DFT results

[r2SCAN+U] Cl1 F4 Pu2 in R-3m: on-site magnetic moment m_Pu = 4.84 μB
[r2SCAN] Mn1 N2 Ni1 in I-42d: on-site magnetic moment m_Ni = -1.15 μB, on-site magnetic moment m_Mn = 2.27 μB, on-site magnetic moment m_N = -0.23 μB
[r2SCAN] Co3 Hf2 Zn2 in C2/m: on-site magnetic moment m_Hf = -0.18 μB
[r2SCAN] Hf5MnRu4 in P4/mmm: on-site magnetic moment m_Mn = 0.21 μB
[r2SCAN] Hf3 Ir1 O12 Sr4 in P-1: on-site magnetic moment m_Ir = 0.47 μB
[r2SCAN] Sr4Ag in I4/m: on-site magnetic moment m_Ag = 0.03 μB
[r2SCAN] U2Co2Al in P4/mbm: on-site magnetic moment m_U = 1.59 μB, on-site magnetic moment m_Co = -0.63 μB
[r2SCAN] Ni2 Pd1 Se4 in Fd-3m: on-site magnetic moment m_Ni = 0.27 μB, on-site magnetic moment m_Pd = -0.06 μB
[r2SCAN+rVV10] Ac3 Np1 Rb4 Te8 in R-3m: on-site magnetic moment m_Np = 3.87 μB
[r2SCAN] Ca1 Ir1 Ni4 in Cmmm: on-site magnetic moment m_Ca = -0.04 μB, on-site magnetic moment m_Ir = 0.37 μB
[r2SCAN+U] Co1 Ni1 O6 Y2 in P2_1/c: on-site magnetic moment m_Ni = 1.56 μB, on-site magnetic moment m_Co = 1.32 μB
[r2SCAN] Ag1 Ba1 Sr1 in I4mm: on-site magnetic moment m_Sr = 0.04 μB
[r2SCAN+rVV10] Cr1 Cs1 Ge1 Te3 in P2_1/m: on-site magnetic moment m_Cr = 3.17 μB
[r2SCAN+U] F6 In1 V1 in Fm-3m: on-site magnetic moment m_V = 1.55 μB
[r2SCAN] Ag2 Sr8 Zn1 in Cm: on-site magnetic moment m_Zn = 0.15 μB
[r2SCAN] CoC2N4H2 in Pnnm: on-site magnetic moment m_Co = 2.53 μB